According to HSE06 on r2SCAN geometries, Si-site Ni impurity at the 30-degree Shockley partial dislocation in Si (space group Fd-3m) (Burgers vector 1/6⟨112⟩, line along ⟨110⟩, glide plane (111), core structure: glide set, with its core atoms paired along the line, one defect per 15.4 Å of line) (remark: not checked against measurements) has a most stable charge state at the dislocation core with the Fermi level at mid-gap of 0.00 e, a lowest-formation-energy charge state in the bulk crystal, EF at midgap of -1 e, a (0/-1) transition level above the bulk valence band maximum for the defect at the dislocation core of 0.60 eV, a (-1/-2) transition level above the bulk valence band maximum for the defect at the dislocation core of 0.95 eV, a charge transition level ε(+1/0) in the bulk, relative to the VBM of 0.12 eV and a charge transition level ε(0/-1) in the bulk, relative to the VBM of 0.57 eV.